{"compound": "HCl* → Cl* + H* on Cl-precovered Ir(111) (7.8 Cl atoms/nm²)", "system": "supercell area of 1.03 nm²", "method": "harmonic transition-state theory on rev-vdW-DF2", "remark": "this method missed its lab check on clean surfaces' barriers; the search may have missed a lower arrangement of the layer", "log10(k1/s⁻¹), forward step, T = 200 °C": 5.8, "log10(k1/s⁻¹), forward step, T = 300 °C": 6.8, "log10(k1/s⁻¹), forward step, T = 400 °C": 7.5, "log10 kb (s⁻¹ per site, unit coverages) at 300 °C": 8.4, "log10 of the probability of reaction per impinging gas molecule at 300 °C, provided the layer does not block it": -5.8}
{"compound": "reaction Rh(cod)(Cp)* → Rh(cyclo[CCH2CH2CHCHCH2CH2CH])(Cp)* + H* on Rh(211) precovered with 1.1 (Cp) per nm²", "system": "1.78 nm² cell, cod: 1,5-cyclooctadiene", "method": "harmonic transition-state theory on r²SCAN+rVV10//rev-vdW-DF2", "remark": "the same calculation in rev-vdW-DF2 missed its lab check on clean surfaces' barriers; an adsorbate's ring lies on the surface, and has nearly left its metal; the slab's lower magnetic state isn't used; may be too fast, as any rise to the separated fragments isn't counted", "log10(k1/s⁻¹), forward step, T = 200 °C": 6.1, "log10(k1/s⁻¹), forward step, T = 300 °C": 7.3, "log10(k1/s⁻¹), forward step, T = 400 °C": 8.1}